We ran r2SCAN+rVV10 on the dimer-reconstructed Ge(100)-(2×1) surface, each dimer atom capped by one H, after uptake of 2.3 HF nm⁻² (cell area 1.28 nm²) (remark: a rebuilt layer, which a real surface needn't reach) and found that its mean Bader charge (added F bonded to 1 Ge) is -0.74 e and its mean F-Ge bond length (added F bonded to 1 Ge) is 1.771 Å. We ran optB88-vdW//rev-vdW-DF2 on the bond scission of adsorbed CH3OH that gives CH3* and OH* on the Al-terminated (10-11) surface of Ni2Al3 (remark: not checked against measurements) and found that its reaction energy (each species adsorbed separately) is -2.35 eV. We ran r2SCAN on HSE06 geometries on a boron–boron defect pair (BSi–BC) in zinc-blende CSi (3C polytype, charge -1, spin 1/2, about C3v symmetry, nucleus: Si with 4 C at 1.88 to 1.89 Å, 4.79 Å from the atom with the most spin, mean of 3 alike) (remark: the isotropic part lacks core polarization) and found that its isotropic ²⁹Si hyperfine coupling a is -1.66 MHz and its axial ²⁹Si hyperfine coupling b (A∥ = a + 2b) is -0.62 MHz. We ran RPBE on diffusion of the Si vacancy along the coincidence interface of C54 TiSi2(001) with N-terminated TiN(111) (7:19 surface cell match, 4.2° rotation, TiN strained by -3.1% and -3.6%, a < b < c setting) (remark: the same calculation in r2SCAN missed its lab check; an idealized interface) and found that its migration barrier (along [110]) is 1.01 eV, its migration barrier (in the plane, perpendicular to [110]) is 1.01 eV, its migration barrier in the easiest direction minus the bulk's is 0.61 eV and its migration barrier in the easiest direction minus the bulk's, plus the segregation energy is -2.21 eV. When Ga on Al's site next to Ga on Al's site in α-Al2O3 (space group R-3c) (charge -1, spin 1/2, about C1 symmetry, nucleus: Ga with 4 O at 1.98 to 2.27 Å, part of the defect and with the most spin) is calculated with PBEsol on HSE06 geometries (remark: this charge is never the stable one; the isotropic part lacks core polarization), the isotropic ⁶⁹Ga hyperfine coupling a is 7488 MHz and the axial ⁶⁹Ga hyperfine coupling b (A∥ = a + 2b) is 2.29 MHz. We ran DD-PBE0 on HSE06 geometries on a phosphorus–phosphorus defect pair (PSi–PSi) in N2OSi2 (space group Cmc2_1) (charge +1, spin 1/2, about C1 symmetry, nucleus: N with 1 P at 1.67 Å and 2 Si at 1.75 Å, 1.67 Å from the atom with the most spin) (remark: this charge is never the stable one) and found that its isotropic ¹⁴N hyperfine coupling a is 29.2 MHz, its axial ¹⁴N hyperfine coupling b (A∥ = a + 2b) is 3.56 MHz, its quadrupole coupling eQVzz/h of ¹⁴N is -2.95 MHz and its net spin on the atom (in its Voronoi cell) is 0.069 electrons. We ran PBEsol on r2SCAN geometries on an Mo atom dissolved interstitially in amorphous Al3O3N (in charge state 0, mean value across supercells) (remark: not checked against measurements; a learned potential made the glass) and found that its barrier to migrate 10 Å from its lowest site is 3.27 eV. We ran r2SCAN+rVV10 on the etch step (*O)3Si(OCH3) + HF(g) + NH3(g) → (*O)2SiF(OCH3) + *OH + NH3(g) (HF breaking the Si-O back bond, with NH3 as the proton's relay) on (101) α-cristobalite SiO2 bearing 4.9 OCH3 groups per nm² (in-plane cell area of 1.63 nm²) and found that its change in the cell's outward dipole (after the step, with any gaseous product gone, from the surface before the step) is 0.05 e Å. We ran r2SCAN+rVV10 on r2SCAN geometries on cleavage along a (100) plane decorated with H interstitials in Ir (space group Fm-3m) (27.08 H atoms/nm² (2 per primitive in-plane cell), charge-neutral supercell, cleaved between atomic layers 1.92 Å apart) (remark: the guests by themselves already part the crystal) and found that its change in the relaxed work of separation per H atom (its segregation energy from the crystal to the new surface, negative if it embrittles) is -1.55 eV and its relative change in the relaxed work of separation (from the pure crystal's) is -92.8 %. We ran HSE06 ΔSCF on r2SCAN geometries on an O atom (neighbours Ga at 1.82 Å (which has 4 O), Ga at 1.88 Å (4 O), In at 2.22 Å (6 O); 1.54 Å from the defect) at an O vacancy with one H 4.4 Å away (charge +1; as H on metal; the missing O was bonded to 2 Ga and 1 Zn; the metals nearest to the vacant site are Ga at 1.8 Å, Ga at 2.0 Å, Zn at 2.7 Å, Zn at 2.9 Å and Zn at 3.2 Å) in a-InGaZnO4 obtained at a quenching rate of 3 K ps⁻¹ (remark: not checked against measurements; a learned potential made the glass; without the cell's charged background, about 0.2 eV higher per unit of positive charge) and found that its core-level O 1s binding-energy shift (relative to its element's mean in the defect-free film) is 0.62 eV. When a slab model of the orthorhombic Pca21 Hf0.5Zr0.5O2 (111) surface (free-standing, 6 cation layers) (polar axis c, Hf and Zr in alternate planes, with 1 × (OH⁻ added on the positive face and H⁺ added on the negative face), doped with 1 Ge for Hf per 45 Å² cell, dopants in the outermost cation layer at the polarization's negative face) is calculated with PBEsol on r2SCAN+rVV10 geometries (remark: the same calculation in r2SCAN+rVV10 missed its lab check; includes a lasting rearrangement of the host), the segregation energy from the film's middle (negative if favorable) is -0.577 eV per Ge. We ran r²SCAN on an O atom (bonded to 4 In; 3.77 Å from the defect) at interstitial H (charge +1; as a hydroxyl; nearest metals Ga at 2.4 Å, In at 2.8 Å, Ga at 2.8 Å, In at 3.0 Å and Ga at 3.1 Å) in amorphous ternary oxide containing indium and gallium in a mole ratio of 1 to 2 (remark: such values missed their lab check; a learned potential made the glass) and found that its quadrupole coupling C_Q of ¹⁷O is 4.39 MHz and its field-gradient asymmetry η is 0.17. We ran r²SCAN on a Ga atom (neighbours O at 1.87, 1.87, 1.88 and 1.91 Å; nearest metal Ga at 3.06 Å; 4.56 Å from the defect) at an O vacancy holding one H (charge 0; as H on metal; the missing O was bonded to 2 Ga and 1 Zn; nearest metals Ga at 1.8 Å, Zn at 2.0 Å, Ga at 2.2 Å, Ga at 2.6 Å and Ga at 2.8 Å) in amorphous ternary oxide containing gallium and zinc in a mole ratio of 5 to 1 (remark: not checked against measurements; a learned potential made the glass; it may ionize in a larger cell; this method's Ga and In couplings were 30 to 70% too small in two measured radicals; the isotropic part lacks core polarization; this form is never the stable one in HSE06) and found that its isotropic ⁶⁹Ga hyperfine coupling is 245 MHz, its principal ⁶⁹Ga hyperfine value (smallest in size) is 239 MHz, its principal ⁶⁹Ga hyperfine value (middle in size) is 240 MHz and its principal ⁶⁹Ga hyperfine value (largest in size) is 255 MHz. We ran ωB97M-V/SMD//B3LYP-D4 on In–O bond cleavage in In(OH)2(H2O)-OIn(OH)2(H2O) (a cluster model of In2O3) by HF in aqueous solution (3 additional explicit water molecules, 1 M etchant, pathway in which the metal first binds the incoming group) (remark: this method missed its lab check; the metal has fewer neighbors than in many solids, so may react far more easily than its film; the metal may hold too few waters; ωB97M-V's barriers on metals are below measured ones; forms with a further bridge, which can be much lower, were left out) and found that its Gibbs energy barrier at 25 °C (largest rise from the reactants or any minimum reached first) is 38.4 kJ/mol and its log10 of the Eyring rate per bond in s⁻¹ (25 °C, 1 mol/L of etchant) is 6.1. When the O atom (of those within 4 Å) whose 1s level changes most at an O vacancy holding one H (charge +1) in amorphous In-Zn oxide (In:Zn = 1:1) is calculated with r²SCAN (remark: such values missed their lab check; a learned potential made the glass; some sites aren't minima in HSE06; some sites include a lasting rearrangement of the glass), the size of the quadrupole coupling C_Q of ¹⁷O (mean over 21 sites) is 2.93 MHz, the size of the quadrupole coupling C_Q of ¹⁷O (lowest of 21 sites) is 1.55 MHz, the size of the quadrupole coupling C_Q of ¹⁷O (highest of 21 sites) is 5.33 MHz, the scatter (1σ) of the size of the quadrupole coupling C_Q of ¹⁷O (over 21 sites) is 0.99 MHz, the size of the quadrupole coupling C_Q of ¹⁷O (mean over the 7 sites where it's bonded to 2 In and 2 Zn) is 2.84 MHz and the size of the quadrupole coupling C_Q of ¹⁷O (mean over the 7 sites where it's bonded to 3 In and 1 Zn) is 2.55 MHz. We ran rev-vdW-DF2 on gaseous InC12ClH36N2Si4, the monomer of In2(hmds)4Cl2 (from the P-1 crystal, 2 f.u. per primitive cell) and found that its dipole moment is 2.74 D.